An O atom (bonded to 2 In and 1 Ga; 2.55 Å from the defect) at an O vacancy holding one H (charge +1; as H on metal; the missing O was bonded to 2 In and 2 Ga; nearest metals Ga at 1.9 Å, In at 2.2 Å, Ga at 2.6 Å, In at 2.8 Å and In at 3.5 Å) in amorphous InGaZnO4 (cooled at 270 K/ps) was studied in r2SCAN meta-GGA (remark: such values missed their lab check; a learned potential made the glass), where its ¹⁷O C_Q equals 4.74 MHz and its quadrupolar asymmetry parameter ηQ equals 0.45.

Within HSE06-D3//r2SCAN+rVV10, OH adsorbed on amorphous SiO2 with 4.1 Si-CH3 per nm² (coverage 0.69 per nm², reacted: its O on 1 Si, CH3 came loose from the slab, and in the surface 1 Si-C bond opened) (remark: not checked against measurements; one small patch, and a learned potential made the glass; other products may be lower) is found to have an adsorption energy with surface reaction, referenced to the gas-phase molecule (exothermic negative) of -2.35 eV.